## the gas-phase silylation MoO2F2 + Si2H6 → MoO2(SiH3)F + SiH3F
ωB97X-D3(BJ) results
remark: a species has a lower, rearranged form
newly formed Mo–Si bond distance in product 1: 2.55 Å
Mayer bond order (MBO) of the newly formed Mo–Si bond in the first product: 0.94
Hirshfeld charge q(Mo) in the first product: 0.88 e

## reactant complex of the gas-phase reaction Mo(cyclo[CH2CHCHCHCHCHCH])(CO)2 + cyclo[NHSiH2NHSiH2] → MoH(cyclo[CH2CHCHCHCHCHCH])(cyclo[NSiH2NHSiH2])(CO)2, singlet; second reactant: a molecular model of a silazane ring of two Si; surface modeled: silicon nitride
ωB97X-D3(BJ) results
additional inter-reactant Mo–Si bond distance: 2.51 Å
MBO(Mo–Si) for the additional bond between reactants 1 and 2: 0.64
additional inter-reactant Mo–H bond distance: 1.72 Å
MBO(Mo–H) for the additional bond between reactants 1 and 2: 0.54
additional inter-reactant C–Si bond distance: 2.61 Å
MBO(C–Si) for the additional bond between reactants 1 and 2: 0.13

## gas-phase silylation Mo((CH3)3CN)2(N(CH3)2)2 + Si2H6 → Mo((CH3)3CN)2(N(CH3)2)(SiH3) + SiH3N(CH3)2
ωB97X-D3(BJ) results
newly formed Mo–Si bond distance in product 1: 2.52 Å
Mayer bond order (MBO) of the newly formed Mo–Si bond in the first product: 0.92
Hirshfeld charge q(Mo) in the first product: 0.61 e
Si-N distance (new bond, second product): 1.72 Å
Mayer bond index for the Si-N bond formed in the second product: 1.11
Hirshfeld (stockholder) charge on the second product's Si atom: 0.34 e

## silyl-transfer reaction MoOF₄ + SiH₄ → MoO(SiH₃)F₃ + HF in the gas phase
ωB97X-D3(BJ) results
newly formed Mo–Si bond distance in product 1: 2.55 Å
Mayer bond order (MBO) of the newly formed Mo–Si bond in the first product: 0.92
Hirshfeld charge q(Mo) in the first product: 0.92 e
H-F distance (new bond, second product): 0.93 Å
Mayer bond index for the H-F bond formed in the second product: 0.97